First-principles data

r²SCAN predicts that an interstitial ruthenium atom in anosovite-type Ta3N5 has a distance from the Ru atom to its nearest neighbour, N (charge +6) of 2.07 Å, a distance from the Ru atom to its nearest neighbour, N (charge +5) of 2.11 Å, a distance from the Ru atom to its nearest neighbour, N (charge +4) of 2.13 Å, a distance from the Ru atom to its nearest neighbour, N (charge +2) of 2.09 Å, a distance from the Ru atom to its nearest neighbour, N (charge +1) of 2.15 Å and a distance from the Ru atom to its nearest neighbour, N (charge 0) of 2.15 Å.